First-principles data

ZrSnS2Se2 (space group Imm2) | PET-OMAD-S (machine-learned potential) (remark: without LO-TO splitting) | ω_max(Γ): 317 cm-1